formula; symmetry; case; method; remark; result
BN; F-43m; substitutional magnesium impurity at the boron site paired with a substitutional silicon impurity at the boron site, charge +1, spin 1/2, about Cs symmetry, nucleus: N with 3 B at 1.53 to 1.54 Å and 1 Mg at 1.84 Å, with the most spin; PBEsol on HSE06 geometries; -; "¹⁴N isotropic hyperfine coupling constant 12.8 MHz; ¹⁴N dipolar HFCC A_dip (A∥ = A_iso + 2A_dip) 15.4 MHz; ¹⁴N nuclear quadrupole coupling constant -0.80 MHz; net unpaired spin inside the atomic Voronoi polyhedron 0.276 electrons"
corundum (Al2O3); -; substitutional magnesium impurity at the aluminum site paired with a substitutional magnesium impurity at the aluminum site, charge +1, spin 3/2, about C1 symmetry, nucleus: O with 3 Al at 1.86 to 2.19 Å and 1 Mg at 1.97 Å, 2.95 Å from the atom with the most spin; HSE06 hybrid DFT; the ground state is unsure; "principal component of A(¹⁷O) with the smallest absolute value 22.1 MHz; oxygen-17 hyperfine interaction tensor eigenvalue with the middle absolute value 22.4 MHz; oxygen-17 hyperfine interaction tensor eigenvalue farthest from zero -85.0 MHz; core correction A1c to the ¹⁷O Fermi-contact hyperfine coupling 30.0 MHz"